Simulation summary

Task: estimate the r2SCAN+rVV10 result for orthorhombic SrSc2HfO6 (space group Imm2).
Answer: hole mass (harmonic mean over directions) 1.225 m_e

Q: What does MACE-MPA-0 (machine-learned potential) give for rhombohedral Mn2Ni4TlGa (space group R-3m)?
A: The formation energy is -0.08 eV per atom.

Q: What does DFT-PBEsol give for hexagonal Fe2Mo (space group P63/mmc) (+3% biaxial strain in the (10-10) plane, other dimensions held) (remark: doubtful)?
A: The mean distance to the nearest neighbour is 2.439 Å, the shortest distance from Fe to its first shell of neighbours is 2.270 Å and the longest distance from Fe to its first shell of neighbours is 2.425 Å.

Task: estimate the TPSS result for rhombohedral SnSi6Ge7 (space group R3m).
Answer: formation energy 0.07 eV per atom

Q: What does PET-OMat-S (machine-learned potential) give for Si2GeC (space group Cm) (at 16 GPa)?
A: The volume is 13.7 Å³ per atom.

Task: estimate the HSE06@PBE result for trigonal Li2SrSiO4 (space group P3121) (+2.25% shear strain between [11-20] and [1-100]).
Answer: calculated smallest direct gap 6.718 eV

Q: What does DFT-PBEsol give for orthorhombic ordered Hf0.25Zr0.75O2 (space group Pmm2)?
A: The density is 3.850 g/cm³, the mean distance to the nearest neighbour is 1.987 Å, the lattice constant a is 3.996 Å, the lattice constant b is 6.476 Å, the lattice constant c is 9.670 Å and the mean distance from the Zr site to its 5 nearest neighbours is 2.037 Å.

Task: estimate the DFT-PBEsol result for tetragonal MgMnTe2 (space group P-4m2) (remark: not the ground state).
Answer: net magnetic moment 1.25 μB per atom

Task: estimate the DFT-PBE result for cubic MoRu2Al (space group Fm-3m) (remark: without LO-TO splitting).
Answer: highest zone-center phonon frequency 305 cm⁻¹

Q: What does DFT-PBEsol give for orthorhombic MnFeCo2Ni4 (space group Pmm2) (+2% uniaxial strain along [100], other dimensions held)?
A: The density of states within about 0.2 eV of the Fermi level is 0.971 states/eV per atom, the spin polarisation near the Fermi level is -38.54 % and the largest spin moment on one atom is 3.175 μB.

Q: What does RPBE give for ScIn2AlO6 (space group R3) (remark: doubtful: it includes the strain energy of another functional's geometry)?
A: The formation energy is -2.16 eV per atom.

Task: estimate the PBE+D3(BJ) result for zinc-blende InP (space group F-43m) (+1.6% uniaxial strain along [001]).
Answer: lowest optical phonon at the zone centre (negative if imaginary) 293.0 cm⁻¹

Task: estimate the DFT-PBE result for hexagonal Zr4CdAlC2 (space group P-6m2) (-1.5% biaxial strain in the (0001) plane).
Answer: volume 17.5 Å³ per atom

Task: estimate the PET-OMat-S (machine-learned potential) result for rhombohedral Co2Ni2Cu (space group R3m).
Answer: volume 11.0 Å³ per atom

Task: estimate the PET-MAD-S 1.6 (machine-learned potential) result for tetragonal ordered CdSe0.8Te0.2 (space group I-4m2).
Answer: shear modulus (Hill average) 15.62 GPa, Young's modulus (Hill average) 42.04 GPa, elastic constant C11 71.18 GPa, elastic constant C12 26.31 GPa, elastic constant C13 39.17 GPa and elastic constant C33 56.17 GPa

Task: estimate the DFT-PBEsol result for a sheet of InGaSe2 (on the lattice of InGaS2) (remark: doubtful).
Answer: ionization potential 5.27 eV

Q: What does DFT (LDA) give for rock-salt InN (space group Fm-3m)?
A: The bulk modulus is 180 GPa.
In experiments on it, the bulk modulus is 163 GPa (rock-salt, high-pressure phase, zero-pressure value, energy-dispersive XRD).

Task: estimate the DFT-r2SCAN result for monoclinic V6CN5 (space group P2/m) (-1% biaxial strain in the (001) plane).
Answer: lattice constant a 4.986 Å, lattice constant b 2.874 Å, lattice constant c 7.204 Å, density 6.237 g/cm³, mean distance to the nearest neighbour 2.026 Å and shortest distance from N to its first shell of neighbours 2.039 Å

Q: What does DFT-PBEsol give for trigonal GeTiCSn (space group P3m1)?
A: The formation energy is 0.47 eV per atom.

Task: estimate the DFT-PBEsol result for BaSrRu2O6 (space group P4/mmm) (at 3 GPa).
Answer: volume 12.1 Å³ per atom

Q: What does DFT-r2SCAN give for δ′-Ti2N (space group I41/amd) (+3% biaxial strain in the (001) plane)?
A: The density of states at the Fermi level is 0.512 states/eV per atom, the energy relative to the unstrained cell is 30.05 meV/atom and the mean in-plane stress, positive in tension is 11.87 GPa.

Task: estimate the DFT-PBEsol result for hexagonal ZnSe (space group P63mc) (on the lattice of ZnS).
Answer: lowest optical phonon at the zone centre (negative if imaginary) 16.23 cm⁻¹

Q: What does DFT-PBEsol give for trigonal ordered Ga0.5Al0.5N (space group P3m1) (+0.8% biaxial strain in the (0001) plane)?
A: The mean electron effective mass is 0.24 electron masses.

Task: estimate the DFT-PBE result for tetragonal ordered InP0.5As0.5 (space group P-4m2).
Answer: lowest optical phonon at the zone centre (negative if imaginary) 57.36 cm⁻¹